DFT results

## O vacancy with added 2 F near the interface of Al-doped HfO2/SiO2 on Si(001), 0.5 Å into the amorphous SiO2 from interface 2, the first interface of SiO2 with HfO2
DFT-r2SCAN results
remark: one site in one model; not checked against measurements
binding energy (positive if bound) relative to 2 separate atoms of interstitial F 1.5 Å into the amorphous SiO2 (Fermi level at the VBM of Si): 2.43 eV
binding energy (positive if bound) relative to 2 separate atoms of interstitial F 1.5 Å into the amorphous SiO2 (Fermi level at mid-gap of Si): 1.67 eV
binding energy (positive if bound) relative to 2 separate atoms of interstitial F 1.5 Å into the amorphous SiO2 (Fermi level at the CBM of Si): 0.91 eV

## adsorbed SiH3N(CH3)2 on the Si-terminated tetragonal-phase MoSi2(112) slab with a preadsorbed N(CH3)2 coverage of 4.0 nm⁻², A = 1.24 nm²
rev-vdW-DF2 results
remark: this method missed its lab check on clean surfaces; it binds differently on the clean surface
change in adsorption energy from the clean surface (positive if weaker): 0.91 eV

## amorphous mixed oxide of indium, gallium and zinc in the atomic proportions 1:3:6, metal atom (of those within 4 Å) whose 1s level changes most at interstitial H (charge +1)
LAK ΔSCF on r²SCAN geometries results
remark: not checked against measurements; a learned potential made the glass; without the cell's charged background, about 0.2 eV higher per unit of positive charge; some sites aren't minima in HSE06; some sites include a lasting rearrangement of the glass
core-level Zn 2p binding-energy shift (relative to its element's mean in the defect-free film, mean over 22 sites where that is Zn): 0.31 eV
core-level Zn 2p binding-energy shift (relative to its element's mean in the defect-free film, lowest of 22 sites where that is Zn): -0.33 eV
core-level Zn 2p binding-energy shift (relative to its element's mean in the defect-free film, highest of 22 sites where that is Zn): 1.15 eV
core-level Zn 2p binding-energy shift (relative to its element's mean in the defect-free film, mean over the 4 sites where it's bonded to 3 O): 0.66 eV
core-level Zn 2p binding-energy shift (relative to its element's mean in the defect-free film, mean over the 15 sites where it's bonded to 4 O): 0.28 eV
core-level Zn 2p binding-energy shift (relative to its element's mean in the defect-free film, mean over the 3 sites where it's bonded to 5 O): 0.00 eV

## B4 GaN with 2.08% As occupancy of the anion site, Ga48N47As cell at zero stress, most favorable ferroelectric switching path found without constraints in 48 formula units
DFT-r2SCAN results
remark: not checked against measurements
switching barrier: 109.0 meV per formula unit

## beta-Si3N4 in #176, Cd on the Si site, charge 0, spin 1, about Cs symmetry, nucleus: N with 2 Si at 1.71 Å and 1 Cd at 2.13 Å, 3.22 Å from the atom with the most spin
PBEsol on HSE06 geometries results
isotropic ¹⁴N hyperfine coupling a: 4.87 MHz
axial ¹⁴N hyperfine coupling b (A∥ = a + 2b): 9.65 MHz
quadrupole coupling eQVzz/h of ¹⁴N: 2.06 MHz
net spin on the atom (in its Voronoi cell): 0.399 electrons

## LaAlO3 glass, reaction Al-O + H2S → Al-SH + H-O of one molecule with one Al-O bond, at one 1.78 Å bond picked as typical, with the attacked Al bonded to 4 O, and the leaving O to 2 Al and 2 La at angles of 95°, 100° and 135° to the bond, before the molecule comes
r²SCAN+rVV10 results
remark: a learned potential made the glass
Bader charge of the attacked Al: 2.47 e
Bader charge of the leaving O: -1.58 e

## RhAl in #221, W on the Rh site, chemical potentials bounded by the elemental phases or spontaneous vacancy formation, competing compounds not considered
optB86b-vdW on r²SCAN geometries results
remark: not checked against measurements
solution energy (Rh-rich, W from bulk W): 2.80 eV
solution energy (Al-rich, W from bulk W): 1.07 eV

## single Au adatom at a close-packed step of Ta(110)
DFT-PBEsol results
remark: the same calculation in r2SCAN+rVV10 missed its lab check on barriers
hopping barrier on the upper terrace: 0.428 eV
hopping barrier along the step's foot: 0.437 eV
Ehrlich-Schwoebel barrier by a hop (descent saddle less terrace saddle): 0.209 eV
barrier for descending the step by exchange, from its upper edge: 0.916 eV
Ehrlich-Schwoebel barrier by exchange (descent saddle less terrace saddle): 0.686 eV

## GaP, vacancy-S pair (Vac_Ga–S_P), ground-state configuration in each charge state
DFT-r2SCAN results
remark: not checked against measurements
lowest principal value of the elastic dipole (positive if it expands the crystal) (charge -1, Fermi level at the valence band top): -10.1 eV
middle principal value of the elastic dipole (positive if it expands the crystal) (charge -1, Fermi level at the valence band top): -4.1 eV
highest principal value of the elastic dipole (positive if it expands the crystal) (charge -1, Fermi level at the valence band top): -2.7 eV

## anatase (TiO2), N-Al pair (N_O–Al_Ti), charge +1, spin 1/2, about Cs symmetry, nucleus: N with 1 O at 1.33 Å, 1 Al at 1.88 Å and 1 Ti at 1.95 Å, part of the defect and with the most spin
DFT-HSE06 results
principal ¹⁴N hyperfine value (smallest in size): -6.53 MHz
principal ¹⁴N hyperfine value (middle in size): -9.67 MHz
principal ¹⁴N hyperfine value (largest in size): 94.3 MHz
core-polarization part of the isotropic ¹⁴N hyperfine coupling: -34.4 MHz

## alpha-quartz SiO2 in P3221, C on Si's site next to Mg on Si's site, in its lowest form at each charge
DFT-HSE06 results
remark: energies and stresses disagree on it; not checked against measurements
relaxation volume (charge -2, Fermi level at the valence band top): -8.1 Å³
relaxation volume (charge -2, Fermi level at the conduction band bottom): -41.8 Å³

## AlAs (F-43m) at a substitutional C doping level of 6.8×10²⁰ cm⁻³ (As-site dopant fraction x = 3.12%), neutral dopants in a periodic supercell, undoped r2SCAN lattice parameters
DFT-r2SCAN results
remark: not checked against measurements
change from spin-orbit coupling in the Fermi level's depth in the band (undoped host with as many holes in rigid bands): 0.077 eV

## beta-Ga2O3, vacancy-vacancy pair (Vac_O–Vac_O), charge +1, spin 1/2, on the O site with 3 Ga at a mean 1.91 Å and the O site with 3 Ga at a mean 1.87 Å, about C1 symmetry, nucleus: Ga with 2 O at 1.90 to 1.92 Å and 1 Ga at 2.56 Å, with the most spin
r²SCAN on HSE06 geometries results
remark: this charge is never the stable one; the isotropic part lacks core polarization; in a test radical the isotropic part was over 25% off the all-electron value
isotropic ⁶⁹Ga hyperfine coupling a: 320 MHz
axial ⁶⁹Ga hyperfine coupling b (A∥ = a + 2b): 67.6 MHz

## loss of one H atom from adsorbed CH3CHCHC to the Co(0001) surface, leaving CH2CHCHC* and H*
optB88-vdW//rev-vdW-DF2 results
remark: not checked against measurements
reaction energy (each species adsorbed separately): -0.22 eV

## the gas-phase ligand exchange TiH3Cl + AlH3 → TiH4 + AlH2Cl
collision-limit rate theory on r²SCAN-D4//ωB97X-D3(BJ) results
remark: not checked against measurements; no saddle was found, and the real rate may be far lower; the pair may be trapped as a complex
log10 of an upper bound on the rate constant in cm³ molecule⁻¹ s⁻¹ (100 °C, high-pressure limit): -17.5
log10 of an upper bound on the rate constant in cm³ molecule⁻¹ s⁻¹ (200 °C, high-pressure limit): -15.7
log10 of an upper bound on the rate constant in cm³ molecule⁻¹ s⁻¹ (300 °C, high-pressure limit): -14.6
log10 of an upper bound on the rate constant in cm³ molecule⁻¹ s⁻¹ (400 °C, high-pressure limit): -13.8

## reaction Ru(MeCp)2* → Ru(MeCp)* + (MeCp)* on Ru(0001) precovered with 7.5 NH per nm², A = 1.59 nm²
RPBE//rev-vdW-DF2 results
remark: the layer has a lower arrangement that the search missed; DFT didn't follow the whole path
energy of the transition state relative to the gas-phase reactant: 3.38 eV

## alpha-quartz GeO2 in P3121, Al on Ge's site next to N on O's site, charge 0, spin 1, about C1 symmetry, nucleus: Al with 3 O at 1.70 to 1.71 Å and 1 N at 1.97 Å, part of the defect, 1.97 Å from the atom with the most spin
r²SCAN on HSE06 geometries results
quadrupole coupling eQVzz/h of ²⁷Al: 16.5 MHz
net spin on the atom (in its Voronoi cell): -0.007 electrons

## zinc on the hafnium site near the interface of a-HfO2 on a-In3GaZn2O8, at a depth of 1.7 Å in amorphous HfO2 from interface 2, 6-fold coordinated by O
HISS results
remark: one site in one model; involves a charge at which the stack's own anions bond to each other; the same calculation in HSE06 missed its lab check
effective correlation energy U (charge 0): 1.33 eV

## lateral Cu transport along the coincidence interface of the (111) face of Rh with the Si-terminated (111) face of 3C-SiC, periodic interface cell with 4:3 surface cells, 30° between the lattices, SiC strain 0.7% × 0.7%
RPBE results
remark: the same calculation in r2SCAN missed its lab check; an idealized interface; may depend on the cell's width
activation energy in the easiest direction minus the bulk's: -0.40 eV
activation energy in the easiest direction minus the bulk's, plus the segregation energy: -0.62 eV

## single tungsten atom on the (100) face of niobium
r²SCAN+rVV10 results
remark: this method missed its lab check on barriers
barrier for exchange with a surface atom: 1.823 eV

## gaseous Pd(MeCp)(allyl)⁺, doublet, cation of: (allyl)(methylcyclopentadienyl)palladium
ωB97X-D3(BJ) results
Hirshfeld charge on the Pd atom: 0.70 e
Hirshfeld charge on the methylcyclopentadienyl ligand: 0.20 e
Hirshfeld charge on the allyl ligand: 0.10 e
Hirshfeld spin population on the Pd atom: 0.29
Hirshfeld spin population on the methylcyclopentadienyl ligand: 0.67
Hirshfeld spin population on the allyl ligand: 0.04

## α-Al2O3 in #167, H-C pair (H_i–C_Al), ground-state configuration in each charge state
DFT-r2SCAN results
remark: depends on the cell's size; not checked against measurements
transition level above valence band (+2/0): 2.52 eV
pressure coefficient of the transition level's height above the valence band (+2/0): -17 meV/GPa
pressure coefficient of the transition level's depth below the conduction band (+2/0): 67 meV/GPa

## SiH2I2* on Si-terminated PtSi(011) (b < a < c) at a preadsorbed Si coverage of 15.8 nm⁻², A = 1.58 nm²
rev-vdW-DF2 results
remark: this method missed its lab check on clean surfaces; the search may have missed a lower arrangement of the layer; it binds differently on the clean surface
change in adsorption energy from the clean surface (positive if weaker): -0.05 eV

## fluorinated m-HfO2(001) with 7.6 bridging F/nm², intact adsorbed Si2H6, 0.95 nm⁻² coverage
r²SCAN on r²SCAN+rVV10 geometries results
remark: one of several forms of this termination; the surface is metastable, as it has a lower form
shift of the vacuum level by the adsorbate (relative to the adsorbate-free surface): -0.31 eV